Computed values

Within BEEF-vdW, Na₃CaTa₄N₈ (space group R3̄m, rhombohedral) (remark: doubtful: it includes the strain energy of another functional's geometry) is found to have an energy of mixing from CaTaN2 and NaTaN2 in the R-3m structure of -5.337 meV/atom.